Computed values

We ran DFT-r2SCAN on NaZnAsO4 (P63) and found that its dE_g/dP is 20.1 meV/GPa, its calculated V(dE_g/dV) is -0.81 eV, its calculated volume deformation potential of the minimum direct band gap is -0.81 eV and its hydrostatic bulk modulus is 40.4 GPa.

We ran DFT-r2SCAN on F2FrTl (C2/m, #12) and found that its dE_g/dP is 1.9 meV/GPa, its calculated V(dE_g/dV) is -0.03 eV, its calculated volume deformation potential of the minimum direct band gap is 0.03 eV and its hydrostatic bulk modulus is 14.5 GPa.

We ran DFT-r2SCAN on C3Eu2O9 (C2, #5) and found that its dE_g/dP is 31.9 meV/GPa, its calculated V(dE_g/dV) is -1.75 eV, its calculated volume deformation potential of the minimum direct band gap is -1.71 eV, its slope of ln(magnetic moment) vs. ln(volume) is 0.16 and its hydrostatic bulk modulus is 54.7 GPa.

When ordered Mg0.6Hg0.4Se (I-4m2, #119) is calculated with r²SCAN+rVV10, the dE_g/dP is 41.1 meV/GPa, the calculated V(dE_g/dV) is -2.12 eV, the calculated volume deformation potential of the minimum direct band gap is -2.12 eV and the hydrostatic bulk modulus is 51.6 GPa.